## VW2Si6 [C2/m]
GGA-PBE results
remark: doubtful: it includes the strain energy of another functional's geometry
formation energy per atom: -0.4 eV atom⁻¹

## ordered In0.5Ga0.5Sb [Cm]
GGA-PBEsol results
formation energy per atom: 0.0 eV atom⁻¹

## SnSi2Ge3 [I-4m2]
RPBE results
remark: doubtful: it includes the strain energy of another functional's geometry
formation energy per atom: 0.1 eV atom⁻¹

## TiSnSi2O8 [P3m1]
r²SCAN results
remark: doubtful: it includes the strain energy of another functional's geometry
formation energy per atom: -2.6 eV atom⁻¹

## TaSnS3Se [Pm], 2D form, 1L
optB88-vdW results
formation energy per atom: -0.7 eV atom⁻¹

## ordered Hf0.5Zr0.5S2 [P2/m], 2D form, 1L
PET-OMat-S (machine-learned potential) results
remark: doubtful: it includes the strain energy of another functional's geometry
formation energy per atom: -1.6 eV atom⁻¹

## In3GaP2Sb2 [Fmm2]
vdW-DF2 results
remark: doubtful: it includes the strain energy of another functional's geometry
formation energy per atom: 0.0 eV atom⁻¹

## ordered Zr0.75Ti0.25O2 [I-42m]
MACE-MPA-0 (machine-learned potential) results
formation energy per atom: -3.4 eV atom⁻¹

## arsenic telluride [C2/m]
PBEsol+D3 results
remark: doubtful: it includes the strain energy of another functional's geometry
formation energy per atom: 0.0 eV atom⁻¹
expt.: formation enthalpy -37.656 kJ/mol, or -0.078056 eV/atom (298.15 K)

## LiCl [P63mc]
GGA-PBEsol results
remark: doubtful: it includes the strain energy of another functional's geometry
formation energy per atom: -1.9 eV atom⁻¹
expt.: LiCl (Fm-3m): formation enthalpy -97.7 kcal/mol (single crystal, 298 K)

## CoTiO3 [R-3]
GGA-PBE results
remark: doubtful: it includes the strain energy of another functional's geometry
formation energy per atom: -2.1 eV atom⁻¹
expt.: formation enthalpy -1207.5 kJ/mol (trigonal, 298 K)

## Al3GaC2O2 [Pm]
MACE-MPA-0 (machine-learned potential) results
remark: doubtful: it includes the strain energy of another functional's geometry
formation energy per atom: -1.1 eV atom⁻¹

## ordered Al0.5Ga0.5Sb [Cm]
MACE-MPA-0 (machine-learned potential) results
formation energy per atom: -0.2 eV atom⁻¹

## W2Mo [Fmmm]
PET-OMAD-S (machine-learned potential) results
formation energy per atom: 0.0 eV atom⁻¹

## lithium metavanadate [C2/c]
WC results
remark: doubtful: it includes the strain energy of another functional's geometry
formation energy per atom: -2.3 eV atom⁻¹

## 3R-gallium selenide
LDA results
formation energy per atom: -0.5 eV atom⁻¹
expt.: GaSe (phase not stated): formation enthalpy -38.5 kcal/mol (298 K)